DFT results

Within r²SCAN, Ca2Y2AgAuTe6 in Amm2 (under biaxial strain of +2% in the (001) plane) (remark: without LO-TO splitting) is found to have a highest optical phonon frequency at Γ of 176 cm-1.

Within vdW-DF3-opt1, V2Se in P4/nmm (remark: without LO-TO splitting) is found to have a highest optical phonon frequency at Γ of 324 cm-1.

Within r2SCAN+rVV10, MgSbO2F in P21/m (remark: without LO-TO splitting) is found to have a highest optical phonon frequency at Γ of 696 cm-1.

CdHg4Se5 in I-4 was studied in PET-OMAD-S (machine-learned potential) (remark: without LO-TO splitting), where its highest optical phonon frequency at Γ equals 183 cm-1.

Within MACE-MPA-0 (machine-learned potential), Mg2PtPd in P4/mmm (remark: doubtful: it relaxed to a cell whose proportions differ from the given one's by over 8%; without LO-TO splitting) is found to have a highest optical phonon frequency at Γ of 300 cm-1.

Ge2Sn3 in R3m was studied in GGA-PBEsol (remark: without LO-TO splitting), where its highest optical phonon frequency at Γ equals 221 cm-1.

Within GGA-PBEsol, La2GaTe in P4/mmm (remark: without LO-TO splitting) is found to have a highest optical phonon frequency at Γ of 164 cm-1.

Within r²SCAN, Sc2S in P63mc (remark: without LO-TO splitting) is found to have a highest optical phonon frequency at Γ of 337 cm-1.

Within r²SCAN, HgZn4Se2Te3 in R3m (remark: without LO-TO splitting) is found to have a highest optical phonon frequency at Γ of 218 cm-1.

Within MACE-MPA-0 (machine-learned potential), Zn2ScNO2 in Cmc21 (using the Zn2GaNO2 cell parameters) (remark: without LO-TO splitting) is found to have a highest optical phonon frequency at Γ of 620 cm-1.

WC-type NbN in P-6m2 (-3% uniaxial strain along [11-20], other dimensions held) was studied in AM05 (remark: without LO-TO splitting), where its highest optical phonon frequency at Γ equals 578 cm-1.

Rb2NaHgF6 in Fm-3m was studied in HSE (remark: without LO-TO splitting), where its highest optical phonon frequency at Γ equals 445 cm-1.